DFT results

1. (0001) surface of β-Si3N4 bearing 6.0 NH2 and 6.0 NH per square nanometer, band of the rock of CH3 bonded to C (mixed with the rock of CH3 bonded to N; the higher in wavenumber of 2 such; 2 modes per cell) at the reacting site before the step N-Hf(NH2)(NEtMe)2* + NH3 → N-Hf(NH2)2(NEtMe)* + HNEtMe (earlier: Hf(NEtMe)4 binds at N-H and loses NEtMe as HNEtMe, then NH3 replaces the grafted group's NEtMe with NH2, releasing HNEtMe), lateral cell size 1.5 nm²: DFT-PBEsol (remark: not checked against measurements; rough, from few k-points) IR intensity per cell summed over both in-plane directions 14 km/mol
2. amorphous InGaZnO4 with no adsorbates, band of the Al-O stretch of O bonded to Al and three Zn (mixed with the motion of the slab's own bonds; one mode per cell) at the reacting site before the step AlMe2* → AlMe* + Me* (earlier: AlMe3 monomer dissociates at its bond to Me), lateral cell size 1.2 nm²: DFT-PBEsol (remark: not checked against measurements; one small patch, and a learned potential made the glass) infrared band strength per cell for out-of-plane polarisation 2.2 km/mol
3. (101)-oriented alpha-cristobalite SiO2 with 4.9 Q3 Si-OH surface sites per nm², band of the bend of OH bonded to Si (the 2nd highest in wavenumber of 4 such; one mode per cell) at the reacting site after the step O-H* + Si(nPr)(OMe)3 → O-Si(nPr)(OMe)2* + MeOH, lateral cell size 1.6 nm²: rev-vdW-DF2 (remark: not checked against measurements; the product may have lower forms) infrared band strength per cell for out-of-plane polarisation 2.3 km/mol
4. hydroxylated (0001) surface of α-Al2O3 at a bridging OH coverage of 15.3 nm⁻², band of the Al-O stretch of O bonded to two Al and Hf (mixed with the Hf-O stretch of O bonded to two Al and Hf; one mode per cell) at the reacting site before the step O-H* + O-Hf(OH)3* → (O)2Hf(OH)2* + H2O (earlier: HfCl4 binds at O-H and loses Cl as HCl, then H2O replaces the grafted group's Cl with OH, releasing HCl (three times)), lateral cell size 1.4 nm²: r2SCAN+rVV10 (remark: not checked against measurements) infrared band strength per cell for out-of-plane polarisation 71 km/mol
5. AlN(10-10), with one NH2 on each top Al and one H on each top N, band of the symmetric N-H stretch of weakly hydrogen-bonded NH2 bonded to Hf (one mode per cell) at the reacting site before the step N-H* + N-Hf(NH2)3* → (N)2Hf(NH2)2* + NH3 (earlier: HfCl4 binds at N-H and loses Cl as HCl, then NH3 replaces the grafted group's Cl with NH2, releasing HCl (three times)), 0.9 nm² cell: DFT-PBEsol (remark: not checked against measurements; another conformer than in r2SCAN+rVV10) infrared band strength per cell for out-of-plane polarisation 14 km/mol
6. hydroxylated m-HfO2(-111) surface (OH coverage: 2.3 nm⁻² terminal, 2.3 nm⁻² bridging), band of the bend of OH bonded to two Hf (the 3rd highest in wavenumber of 4 such; one mode per cell) at the reacting site after the step O-H* + O-Hf(OH)3* → (O)2Hf(OH)2* + H2O (earlier: HfCl4 binds at O-H and loses Cl as HCl, then H2O replaces the grafted group's Cl with OH, releasing HCl (three times)), lateral cell size 1.3 nm²: r2SCAN+rVV10 (remark: not checked against measurements; the product may have lower forms) infrared band strength per cell for out-of-plane polarisation 0.3 km/mol
7. bare Cu(111), band of the wag of CH2 bonded to C and S (mixed with the rock of CH3 bonded to C; one mode per cell) at the reacting site after the step EtSH → SEt* + H* (EtSH dissociates at a bond to H), 0.9 nm² cell: rev-vdW-DF2 (remark: not checked against measurements; the product may have lower forms) infrared band strength per cell for out-of-plane polarisation 11 km/mol
8. clean Si(001)-(2×1) surface, band of the antisymmetric N-H stretch of NH2 bonded to Si (one mode per cell) at the reacting site after the step NH3(g) → NH2* + H* (at the two atoms of one dimer (bare Si and bare Si)), lateral cell size 2.4 nm²: r2SCAN+rVV10 (remark: not checked against measurements; the product may have lower forms) infrared band strength per cell for out-of-plane polarisation 0.0 km/mol
9. bare Ru(0001), band of the wag of CH2 bonded to C and Ru (one mode per cell) at the reacting site after the step Pt(MeCp)Me3 → C9H15Pt* + H* (Pt(MeCp)Me3 dissociates at a C-H bond of the ring's methyl), 1.0 nm² cell: DFT-PBEsol (remark: not checked against measurements; the product may have lower forms) infrared band strength per cell for out-of-plane polarisation 3.3 km/mol
10. pristine Mo(110) slab, band of the up-and-down vibration of H bonded to three Mo (mixed with the in-plane vibration of H bonded to three Mo; one mode per cell) at the reacting site after the step SiHMe3 → SiMe3* + H*, lateral cell size 1.1 nm²: rev-vdW-DF2 (remark: not checked against measurements; the product may have lower forms) infrared band strength per cell for out-of-plane polarisation 0.2 km/mol
11. hydroxyl-covered (0001) facet of hexagonal-phase La2O3 (10.0 OH/nm²), band of the bend of OH bonded to three La (mixed with the bend of OH bonded to Hf and two La; the 2nd highest in wavenumber of 3 such; 2 modes per cell) at the reacting site after the step O-H* + HfCl4 → O-HfCl3* + HCl, lateral cell size 1.2 nm²: r2SCAN+rVV10 (remark: not checked against measurements; one of several forms of this termination; the product may have lower forms) infrared band strength per cell for out-of-plane polarisation 0.6 km/mol
12. bare InAs(110), band of the symmetric Mo-O stretch of O bonded to In and Mo (one mode per cell) at the reacting site after the step MoO2Cl2 → MoO2Cl* + Cl*, lateral cell size 1.6 nm²: DFT-PBEsol (remark: not checked against measurements; the product may have lower forms; rough, from few k-points) IR intensity per cell summed over both in-plane directions 800 km/mol
13. Ge(100)-(2×1) with coadsorbed SH and H (one pair per dimer, all SH along one edge of the dimer row), band of the antisymmetric deformation of CH3 bonded to Si (6 modes per cell) at the reacting site after the step S-H* + SiMe3(NMe2) → S-SiMe3* + HNMe2, lateral cell size 1.3 nm²: DFT-PBEsol (remark: not checked against measurements; the product may have lower forms) infrared band strength per cell for out-of-plane polarisation 5.4 km/mol
14. pristine Al(111) slab, band of the symmetric N-C stretch of CH3 bonded to N (4 modes per cell) at the reacting site after the step Hf(NMe2)4 → Hf(NMe2)3* + NMe2*, lateral cell size 1.1 nm²: r2SCAN+rVV10 (remark: not checked against measurements; the product may have lower forms) infrared band strength per cell for out-of-plane polarisation 64 km/mol
15. W(110)-(2×1)-O surface, 0.5 ML O in threefold hollows, band of the skeletal bend at N bonded to two C and two W (mixed with the rock of CH3 bonded to N; symmetric W-N stretch of N bonded to two C and two W; the higher in wavenumber of 2 such; one mode per cell) at the reacting site after the step SiMe3(NMe2) → SiMe3* + NMe2*, lateral cell size 1.1 nm²: rev-vdW-DF2 (remark: not checked against measurements; the product may have lower forms) infrared band strength per cell for out-of-plane polarisation 0.2 km/mol